Computed values

Calculations on Sn3SiO8 [R-3] (on the lattice of Sn3GeO8) with MACE-MPA-0 (machine-learned potential) yield a frequency of the lowest Γ-point optical mode (negative values denote imaginary frequencies) of 84.42 cm^-1.
Calculations on Tl2AgTiF6 [Fm-3m] (biaxial ε∥ = +1.5%, (001) plane) with DFT-LDA (remark: doubtful) yield an average DOS within approximately ±0.2 eV of the Fermi level of 0.665 states/eV per atom.